The (10-10) surface plane of Ag2Cr2Se6Ti (P-31m) (16.3 Å thin film) was studied in DFT-HSE06, where its highest spin moment of any atom equals 3.168 μ_B.

Within DFT-r2SCAN, the (10-10) surface plane of PdRh2Ru (R-3m) (7.7 Å thin film) is found to have a WF of 4.78 eV.

Within DFT-HSE06, Ti4O5 (I4/m) is found to have a density of electronic states g(E) within roughly 0.4 eV on either side of the Fermi level of 0.305 states/eV per atom.

Mg3BeTe4 (P-43m) was studied in DFT-PBEsol, where its average volume per atom equals 30.2 Å^3/atom.

FeBiSbF8 (Cm) was studied in PET-OMat-S (machine-learned potential), where its average volume per atom equals 15.3 Å^3/atom.

The (11-20) surface plane of CdHg3S2Te2 (R3m) (8.7 Å thin film) was studied in DFT-r2SCAN, where its average distance from each atom to its closest neighbor equals 2.597 Å, its slab thickness d between the centres of the outermost atoms equals 7.792 Å and its shortest nearest-neighbor distance equals 2.455 Å.

The (001) surface plane of ullmannite-type IrSbSe (9.3 Å thin film) was studied in DFT-HSE06, where its E_vac − E_VBM equals 5.20 eV.

Within DFT-HSE06, a neutral interstitial B atom (B(i)) in Au2MnNb (P4/mmm) (32 atoms per supercell) is found to have a density of electronic states g(E) within roughly 0.4 eV on either side of the Fermi level of 0.459 states/eV per atom, a total magnetic moment per cell of 0.000 μ_B and a highest spin moment of any atom of 4.424 μ_B.

The (001) surface plane of AsF6K (C2/m) (4.2 Å thin film) was studied in DFT-HSE06, where its average distance from each atom to its closest neighbor equals 1.854 Å, its slab thickness d between the centres of the outermost atoms equals 2.032 Å and its shortest nearest-neighbor distance equals 1.735 Å.

Within DFT-r2SCAN, Zn substituting for Au in V2MoAu (P4/mmm) (1 in 8) is found to have a unit-cell edge length a of 3.138 Å, a c of 5.994 Å, an average of the 14 shortest interatomic distances from the doping site of 2.869 Å and a change in average atomic volume of -0.595 %.

Within DFT-PBEsol, Ge incorporated on the Si sublattice (Ge(Si)) in Ni7Si (Fm-3m) (1 of 4 replaced) is found to have a density of electronic states g(E) within roughly 0.4 eV on either side of the Fermi level of 1.289 states/eV per atom, a total magnetic moment per cell of 9.339 μ_B and a highest spin moment of any atom of 0.510 μ_B.

The (010) surface plane of Al5Co2Ni2Ru (Amm2) (8.0 Å thin film) was studied in vdW-DF2 (remark: doubtful: it includes the strain energy of another functional's geometry), where its specific surface energy equals 1.44 J/m2.

Within DFT-HSE06, As incorporated on the Ge sublattice (As(Ge)) in GeSc4Te3 (Cmmm) (1 of 4 replaced) is found to have a substitution energy E_sub of -0.98 eV.

Within DFT (LDA), S incorporated on the Br sublattice (S(Br)) in zinc-blende BrLi (1 of 27 replaced) is found to have a total magnetic moment per cell of 1 μ_B and a highest spin moment of any atom of 0.734 μ_B.

Within rev-vdW-DF2, a neutral S-on-Se antisite (site 5 of 6) in TaSn3S2Se6 (P3m1) (36-atom cell, from the pure elements) (remark: doubtful: it includes the strain energy of another functional's geometry) is found to have an E_f of -0.35 eV.

Within DFT-PBEsol, Cu3AgO4 (Pmmm) is found to have an average volume per atom of 11.5 Å^3/atom.

Within PET-MAD-S 1.6 (machine-learned potential), Au4BaSn4Sr3 (C2/m) (remark: doubtful: it relaxed to a cell whose proportions differ from the given one's by over 8%) is found to have a heat of formation of -0.77 eV atom⁻¹.

Within DFT (LDA), the (010) surface plane of NbO6SnTa (Cm) (5.8 Å thin film) (remark: doubtful: it includes the strain energy of another functional's geometry) is found to have a specific surface energy of 0.81 J/m2.

Within vdW-DF2, a neutral Si vacancy (V(Si)) (next to 4 Ge) in CGe4Si4Sn (I-4m2) (relative to the pure elements, supercell of 50 atoms) (remark: doubtful: it includes the strain energy of another functional's geometry) is found to have an E_f of -1.69 eV.

Within mTASK, the (101) surface of AuAlS2 (P42/m) (4.2 Å film) is found to have a calculated energy band gap of 2.96 eV.

Within DFT-HSE06, Mn incorporated on the vanadium sublattice (Mn(V)) in alpha-O4Sr2V (1 of 5 replaced) is found to have a density of electronic states g(E) within roughly 0.4 eV on either side of the Fermi level of 0.001 states/eV per atom, a total magnetic moment per cell of 7 μ_B and a highest spin moment of any atom of 2.715 μ_B.

Within DFT-r2SCAN, As substituting for Sn (next to 1 Bi and 5 Sb) in Sn5BiSb4 (Fmmm) (1 in 15) is found to have a substitution energy E_sub of 0.12 eV.

Within DFT-PBEsol, AuIrLa2Rh (Pm) is found to have an average volume per atom of 22.5 Å^3/atom.

Within r2SCAN+D3(BJ), Ir incorporated on the Ge sublattice (Ir(Ge)) (site 1 of 2) in GeS2 (Fdd2) (8.33% Ir-doped) is found to have a calculated largest Eg near the Fermi energy of 0.740 eV and a calculated energy of the lowest unoccupied state relative to the highest occupied state of 0.740 eV. When undoped GeS2 (phase not stated) is measured, the band gap is 3.4 eV.